Within r2SCAN, Mn GB diffusion in bcc Mo (along the Σ3(112)[1-10] STGB) (remark: this method missed its lab check) is found to have a Mn_Mo–V_Mo pair migration barrier along [1-10] of 1.47 eV, a Mn_Mo–V_Mo pair migration barrier along [11-1] of 1.36 eV, an Em^[1-10] (Mn interstitial/interstitialcy) of 1.10 eV and an Em^[11-1] (Mn interstitial/interstitialcy) of 1.31 eV.